Simulation summary

With r2SCAN meta-GGA, we obtain for CaPdCuGe2 in I-4m2 a magnitude of the Pd quadrupole coupling constant of 25.9 MHz, a highest NQR transition frequency for Pd of 7.78 MHz, an electric field gradient (EFG) Vzz at copper nuclei of 0.81 ×10²¹ V/m², a copper electric field gradient (EFG) asymmetry parameter of 0.00, a magnitude of the Cu quadrupole coupling constant of 4.32 MHz and a highest NQR transition frequency for Cu of 2.16 MHz.
With r2SCAN meta-GGA, we obtain for Y3Co7Ga2 in R-3m an occupation n_4p per Ga atom of 2.5 and an occupied Ga 4p band center relative to the Fermi level of -3.45 eV.
Calculations on CaNb4Se8 in C2/m with HSE06 hybrid DFT yield a largest magnitude of the magnetisation integrated over one Nb-centred atomic sphere of 0.46 μB.
With r²SCAN+rVV10, we obtain for AuInS2 in I-42m an electron DOS mass mde of 0.71 m₀, a NC (300 K) of 1.5e+19 per cm³, a ΔE to next CB of 1.05 eV, a hole effective mass of 1.0 m₀, a mdh* of 3.2 m₀ and a 300 K effective density of valence-band states NV of 1.5e+20 per cm³.
Calculations on Ti2GeSi in P21/m with r2SCAN meta-GGA yield an unscreened Drude plasma energy of 2.31 eV, a smallest eigenvalue of the unscreened plasma frequency tensor of 2.17 eV, a first (lowest) plasmon energy of 18.59 eV, a solar absorptance at zero transmittance of 46 %, a visible light transmittance of a 10 nm film of 27 % and a spectral width of the hyperbolic regime of 0.00 eV.
Calculations on Ca4Au2Bi5 in P2/m with r²SCAN+rVV10 yield an ε2^inter(3 eV) of 8.1 and an ε2^inter(5 eV) of 6.5.
With r2SCAN meta-GGA, we obtain for Ni2Pt6Ga in C2/m a magnitude of the Ga quadrupole coupling constant of 21.7 MHz and a highest NQR transition frequency for Ga of 11.5 MHz.
Calculations on SrZnF4 in I4/mcm with HSE06 hybrid DFT yield a calculated bandgap of 6.9 eV.
Calculations on Zr6NiZn2 in P-62m with r2SCAN meta-GGA yield a NN Zr–Ni separation of 2.60 Å and a NN Zr–Zn separation of 2.92 Å.
With r2SCAN meta-GGA, we obtain for WNi2Zn in P4/mmm an electric field gradient (EFG) Vzz at zinc nuclei of -0.23 ×10²¹ V/m², a zinc electric field gradient (EFG) asymmetry parameter of 0.00, a magnitude of the Zn quadrupole coupling constant of 0.667 MHz and a highest NQR transition frequency for Zn of 0.200 MHz.
With r2SCAN meta-GGA, we obtain for CuTcO4Br in P-1 an E above hull of 31 meV per atom, an energy of cohesion of 4.38 eV atom⁻¹ and a crystallographic density Dx of 4.18 g cm⁻³.
With r2SCAN meta-GGA, we obtain for NiAsF in P21 an occupation n_3d per Ni atom of 8.5, a Ni 3d-band center vs. VBM (occupied states) of -2.13 eV, an occupation n_4s per As atom of 1.7, an As 4s-band center vs. VBM (occupied states) of -10.94 eV, an occupation n_4p per As atom of 3.3 and an As 4p-band center vs. VBM (occupied states) of -3.36 eV.
Calculations on CaBiO3 in R-3 with HSE06 hybrid DFT yield a calculated bandgap of 0.0 eV.
Calculations on Ru-99 Moessbauer spectrometry of ScRu2Ge2 in I4/mmm with r2SCAN meta-GGA yield a ruthenium isomer shift referenced to metallic ruthenium of -0.44 mm/s, an eQV_zz(Ru) of 0.43 mm/s, an electric field gradient (EFG) Vzz at ruthenium nuclei of 5.50 ×10²¹ V/m² and a ruthenium electric field gradient (EFG) asymmetry parameter of 0.00.
Calculations on MnPO4 in C2/c with r²SCAN+U yield a total magnetic moment per atom of 0.0 Bohr magnetons per atom.
With r2SCAN meta-GGA, we obtain for NdCoIn5 in P4/mmm a DOS(EF) of 0.32 per eV per atom.